DFT results

| Compound | Symmetry | Case | Method | Remark | Result | lab value |
|---|---|---|---|---|---|---|
| LiBSe2 | P3m1 | -1.5% biaxial strain in the (0001) plane | GW (G0W0@LDA) | doubtful: the step to a band edge, which was taken from another method's bands, may not hold here | calculated band gap Eg 0.56 eV | - |
| HgZnSTe | P3m1 | +0.75% biaxial strain in the (0001) plane | r2SCAN+D3(BJ) | doubtful: the gap is so narrow that the bands may be crossed or inverted | calculated band gap Eg 0.10 eV | - |
| Ti₂CaSrO₆ | P4/mmm | - | GGA-PBE | - | formation energy per atom -3.09 eV atom⁻¹ | - |
| Al₂GaScN₄ | Cm | under uniaxial strain of -1.5% in the [010] direction | GGA-PBE | - | calculated minimum direct energy gap 3.250 eV | - |
| AuSb2 | Pa-3 | - | GGA-PBEsol | doubtful | DOS within ~0.4 eV of EF 0.460 states/eV per atom | - |
| YReRu2Si2 | Cmmm | - | SevenNet-0 (machine-learned potential) | - | B0 186 GPa | - |
| CdI₂ | - | two-dimensional (2D) nanosheet | LDA | - | valence band maximum below the vacuum level 6.61 eV | - |
| wolframite-type TaScO₄ | - | -3% equibiaxial strain in (001) | GGA-PBEsol | - | calculated minimum direct energy gap 4.117 eV | - |
| TlWCs₂F₆ | Fm3̄m | - | LAK | - | DOS within ~0.2 eV of EF 1.635 states/eV per atom | - |
| Co₄LaSi₁₂ | Im3̄ | - | GGA-PBE | - | a-axis lattice constant 8.107 angstrom | - |
| Co₆FeMn | P4/mmm | - | PET-OMat-S (machine-learned potential) | - | Hill-averaged shear modulus GH 82.60 GPa; Hill-averaged Young's modulus 190.9 GPa; elastic stiffness coefficient c11 145.8 GPa; elastic stiffness coefficient c12 62.05 GPa; elastic stiffness coefficient c13 64.35 GPa; elastic stiffness coefficient c33 159.4 GPa | - |
| B1 NaF | - | +2% biaxial strain parallel to (111), zero out-of-plane strain | GGA-PBE | - | static dielectric constant κ 6.1 | unstrained NaF (rock salt, Fm-3m): static permittivity 5.07 |